DFT results

alpha-EuB3O6 was studied in r2SCAN, where its N(E) within ~0.4 eV of E_F equals 0.198 states/eV per atom, its spin polarization near the Fermi level equals 88.58 % and its maximum local spin moment equals 5.863 μ_B.

Within r2SCAN, a neutral vanadium-on-scandium antisite defect in ScVF6 [Fm-3m, no. 225] (32-atom cell) is found to have a total spin magnetic moment of the cell of 10 μ_B and a maximum local spin moment of 1.861 μ_B.

Co_Fe in V3Fe [Pm-3n, no. 223] (1 in 8) was studied in PBEsol, where its ΔE_sub equals -0.10 eV.

Within r2SCAN, MgRuRhSi (110) [F-43m, no. 216] (10.5 Å film) is found to have a N(E) within ~0.2 eV of E_F of 0.424 states/eV per atom.

In the lab, ZnTe (sphalerite, F-43m) shows a band gap of 2.25 eV (at Γ). Within DD-r2SCANH, ZnTe [Pmmn] is found to have a calculated largest E_g near the Fermi energy of 2.419 eV and a calculated electronic gap between occupied and empty levels of 2.419 eV.

Within PBEsol, the (100) surface of YCuSTe [P21/c] (12.4 Å film) is found to have an electron affinity χ of 3.59 eV.

CrFe5Al4 [P4/mmm, no. 123] was studied in PET-OMat-S (machine-learned potential), where its volume per atom equals 11.6 Å3/atom.

Vac_Ni^{0} (site 1 of 5) in ordered Ni2Ge0.75Si0.25 [Imm2, no. 44] (36-atom cell, from the pure elements) was studied in r2SCAN, where its formation enthalpy equals -0.01 eV.

Cd_Mo in A15 Mo3Ir (1 in 24) was studied in r2SCAN, where its N(E) within ~0.4 eV of E_F equals 0.922 states/eV per atom.

A neutral H interstitial in Cr3GaHfSe8 [R3m] (26-atom cell, from the pure elements) was studied in TM (remark: doubtful: it includes the strain energy of another functional's geometry), where its formation enthalpy equals 0.83 eV.

Within HSE06, the (10-11) surface of Pt6Ga8Si [R-3] (11.7 Å film) is found to have a work function Φ of 4.70 eV.

BaPt2CuGa4 [R-3m, no. 166] was studied in PET-OMAD-S (machine-learned potential), where its lowest zone-centre optic mode frequency (negative when imaginary) equals 41.59 cm⁻¹.

Cs2ReFBr5 (100) [I4mm, no. 107] (7.5 Å film) was studied in PBEsol (remark: not the ground state), where its surface energy γ equals 0.08 J m-2.

Within LDA, LiLuC2O6 [R-3, no. 148] is found to have a calculated largest E_g near the Fermi energy of 4.316 eV and a calculated electronic gap between occupied and empty levels of 4.316 eV.

Within r2SCAN+D3(BJ), the (010) surface of Ba2HfOS3 [Immm] (7.5 Å film) is found to have an electron affinity χ of 2.46 eV.

Within PBEsol, Ba4Ge2O [P21/m] is found to have an E_form of -1.09 eV atom⁻¹.

Within HISS, the (100) surface of Na2PtS2 [Cmc21] (3.6 Å film) is found to have a calculated band gap of 2.18 eV.

Within r2SCAN, F_S in rock-salt ScS (1 in 16) (remark: doubtful: a label or description may not fit the structure that was computed) is found to have a mean dopant–neighbour distance over the 6 closest atoms of 2.577 Å.

Hf2B3 [Cmcm] was studied in PBEsol, where its N(E) within ~0.2 eV of E_F equals 0.325 states/eV per atom, its G_H equals 210.9 GPa, its modulus of elasticity (Hill average) equals 485.5 GPa, its isotropic Poisson ratio (VRH) equals 0.151, its polycrystalline longitudinal sound velocity equals 6.572 km s⁻¹ and its transverse elastic wave velocity in the polycrystal equals 4.213 km s⁻¹.

Within r2SCAN, BaCu4Se3 [Cmcm, no. 63] is found to have a lattice constant a of 4.098 Å, a lattice parameter b of 15.12 Å and a unit-cell parameter c of 10.34 Å.

LiTaCoAl [F-43m] was studied in r2SCAN, where its lattice constant a equals 5.901 Å.

Co6BSi2 [P-62m, no. 189] was studied in PBEsol, where its N(E) within ~0.4 eV of E_F equals 1.065 states/eV per atom, its spin polarization near the Fermi level equals -40.55 % and its maximum local spin moment equals 0.924 μ_B.

Co4Ni (100) [C2/m, no. 12] (3.5 Å film) was studied in PBEsol, where its N(E) within ~0.2 eV of E_F equals 1.325 states/eV per atom, its spin polarization near the Fermi level equals -75.49 % and its maximum local spin moment equals 1.789 μ_B.

Within LDA, a (010)-oriented slab of Mg2PtAg3O6 (about 14 Å thick ({11-20} on the underlying hexagonal axes)) is found to have a N(E) within ~0.2 eV of E_F of 0.577 states/eV per atom.